DFT results

Ba10Tb6O15I8 (P2/m) | r2SCAN+rVV10 | G-modulus: 14.6 GPa | elastic modulus: 36.8 GPa
tetragonal K1 Na1 O6 Ta2 (I4/mmm, no. 139) | r²SCAN | G-modulus: 127 GPa | elastic modulus: 317 GPa
monoclinic As2 Li2 Pt1 (P2_1/c, no. 14) | r2SCAN+rVV10 | G-modulus: 37 GPa | elastic modulus: 95 GPa
rhombohedral F6 Ni1 Sr1 (R-3m, no. 166) | r2SCAN+U | G-modulus: 30 GPa | elastic modulus: 77 GPa
monoclinic O13 Sb6 (C2, no. 5) | r²SCAN | G-modulus: 73 GPa | elastic modulus: 181 GPa
cubic La1 Ni4 Y1 (F-43m, no. 216) | r²SCAN | G-modulus: 39.2 GPa | elastic modulus: 106 GPa
Ti2N2IF (C2/c) | r2SCAN+rVV10 | G-modulus: 25 GPa | elastic modulus: 64 GPa
trigonal Al1 Cs1 Ge3 O8 (P-3m1, no. 164) | r2SCAN+rVV10 | G-modulus: 32 GPa | elastic modulus: 84 GPa
monoclinic Eu3 Lu4 O9 (C2/m, no. 12) | r²SCAN | G-modulus: 66 GPa | elastic modulus: 171 GPa
K2Mg(CO3)2 (R-3m), no spin | r²SCAN | G-modulus: 28 GPa | elastic modulus: 73 GPa
EuSF (P4/nmm) | r²SCAN | G-modulus: 40 GPa | elastic modulus: 104 GPa
hexagonal Fe1 N2 Ti1 (P6_3/mmc, no. 194) | r²SCAN | G-modulus: 109 GPa | elastic modulus: 285 GPa